Calculated properties

crystal & symmetry & system & method & result \\
\hline
TiWRe2 & #166 & (01-12) surface & DFT (r2SCAN) & E_surf 3.59 J m⁻² \\
Sc2(CH2O2N)(OCN)(OH)3F & #1 & - & hybrid DFT (HSE06) & net spin moment 0.00 μ_B/atom \\
KMgCrO4F & #33 & - & hybrid DFT (HSE06) & computed E_g 4.22 eV \\
YZr2Co2NiSb3 & #44 & - & DFT (r2SCAN) & formation energy per atom -0.81 eV/atom \\